DFT results

DFT-PBEsol gives a (110)-oriented surface of Ta5Ru in P4/mmm (6.8 Å slab) a vacuum work function of 4.69 eV. DFT-HSE06 gives a (101)-oriented surface of alpha-CuAlBr4 (15.0 Å slab) a specific surface energy of 0.04 J/m2. DFT-HSE06 predicts that a neutral hafnium antisite on the gallium site (Hf(Ga)) (12-fold site) in Hf3Co2Ga4 in P3 (27-atom cell, chemical potentials of the pure elements) (remark: doubtful: it includes the strain energy of another functional's geometry) has a formation enthalpy of 1.20 eV. DFT-r2SCAN gives LaGa3 in C2/m an atomic volume of 21.5 Å3/atom. DFT-r2SCAN gives Co2Ge3O8 in C2/m a maximum site-projected spin moment of 2.591 μ_B. DFT-PBEsol predicts that Sc6MnZnN2 in R32 has a DOS near EF (about ±0.4 eV) of 0.885 states/eV per atom, a spin polarization ratio near the Fermi energy of -21.77 %, a maximum site-projected spin moment of 3.289 μ_B and a formation energy referenced to the R-3c phases of Sc3ZnN and Sc3MnN of 13.13 meV per atom. r2SCAN+rVV10 predicts that I substituting for Te in TaSiTe in P4/nmm (1 in 8) has a substitution energy E_sub of 0.46 eV. HSEsol gives Mg2CdZnO4 in I-42m a computed largest spacing between adjacent energy levels near the Fermi level of 2.915 eV and a computed energy gap between occupied and unoccupied states of 2.915 eV. PET-OMat-S (machine-learned potential) predicts that iron-site manganese (Mn(Fe)) in WFe4Zn in F-43m (1 in every 16 substituted) has a substitution energy E_sub of 0.01 eV. HSE06+D3(BJ) gives antimony-site germanium (Ge(Sb)) (site 3 of 4) in Bi2Sb4Se4Te5 in P1 (1 in every 8 substituted) a computed largest spacing between adjacent energy levels near the Fermi level of 0.260 eV and a computed energy gap between occupied and unoccupied states of 0.000 eV. DFT-HSE06 gives the (010) surface of BeZnS2 in Pmn21 (14.5 Å film) a specific surface energy of 0.53 J/m2. DFT (LDA) gives NaH2I in P21/m a lowest Γ-point phonon frequency excluding acoustic modes (imaginary reported as negative) of -132.4 cm-1. r2SCAN+SOC predicts that the (101) surface of V2Pt in I4/mmm (12.9 Å film) (remark: doubtful: it includes the strain energy of another functional's geometry) has a specific surface energy of 2.61 J/m2. DFT-r2SCAN predicts that Rb2Cu2Mn2Te3S in C2 (remark: not the ground state) has a maximum site-projected spin moment of 4.298 μ_B and a formation energy referenced to the I-4m2 phases of RbCuMnTe2 and RbCuMnS2 of 16.09 meV per atom. DFT-PBEsol gives VPdAu in I4mm (remark: without LO-TO splitting) an ω_max(Γ) of 269 cm-1. DFT-r2SCAN predicts that arsenic-site silicon (Si(As)) (site 2 of 3) in CuSn2As3 in Cc (1 in every 18 substituted) has a length of lattice vector a of 7.221 Å, a b of 12.46 Å, a c of 7.208 Å, a mean distance between the dopant and its 4 nearest neighbours of 2.514 Å and a per-atom volume change ΔV/V0 of -0.569 %.